| Compound | Symmetry | System | Theory | Remark | net magnetic moment change Δμ [Bohr magnetons] |
|---|---|---|---|---|---|
| LaFe9Si4 | I4/mcm | neutral V_Si defect, Si-rich limit | DFT (r2SCAN) | ends as Fe on Si's site, 3.9 Å from a vacancy of Fe | 0.5 |
| HfRhPdAu | Pmmm | neutral V_Au defect, Au-rich limit | DFT (r2SCAN) | ends as Pd on Au's site beside a vacancy of Pd | 0.0 |